Within r2SCAN+rVV10, Pm-3n Nb3Sn(111) on R-3m RbLuO2(10-14), fit 2 is found to have a minimum distance across the interface d_min of 2.03 Å and a dipole-induced potential shift at the interface of 3.16 eV.
Within r2SCAN+rVV10, Pnma Ca2Si(001) on P3121 BeF2(10-10) is found to have a minimum distance across the interface d_min of 2.21 Å.